When the point defect Ir(Ca) in fluorite CaF2 is calculated with HSE06 (remark: this charge state isn't settled), the d_min(Ir–F), q = -1 is 2.03 Å, the iridium displacement from the lattice site in the -1 charge state is 1.31 Å, the d_min(Ir–F), q = -3 is 2.06 Å, the iridium displacement from the lattice site in the -3 charge state is 1.31 Å, the d_min(Ir–F), q = -4 is 2.56 Å and the iridium displacement from the lattice site in the -4 charge state is 1.21 Å.